Simulation summary

[HSE06@PBE] tin lead oxide Sn3PbO4, atomically thin sheet (remark: doubtful): electron affinity = 2.42 eV
[rev-vdW-DF2] Hf2ZrS6, sheet, -2% biaxial strain in its plane: electron affinity = 5.48 eV